Simulation summary

compound; system; theory; remark; area-normalised count of contacts from film titanium to electrode ruthenium [per nm²]; minimum distance between Ti in the film and Ru in the electrode [Å]; average Ti(film)–Ru(electrode) contact distance [Å]
a shorted capacitor of tetragonal (P4mm) BaTiO3 (001) between O-ended RuO2(110) electrodes; 11 cation planes thick, ending in TiO2, rutile RuO2 strained to fit the film, abrupt single-domain model, polarity named as it started, at the interface that the polarization points toward; r²SCAN+rVV10; "not checked against measurements; the film didn't stay uniform, so its phase and any polarization are only the starting ones"; 15.3; 2.99; 3.31